Computed values

1. Cd2LiTe4Y (P3m1, no. 156): hybrid DFT (HSE06) calculated band gap 1.25 eV